Calculated properties

Formula; Symmetry; System; Theory; Computed HOMO-LUMO gap [eV]
AgHg2TlS4; I-42m; Cd substituting for Ag, 1 in 4; DFT (PBEsol); 0.000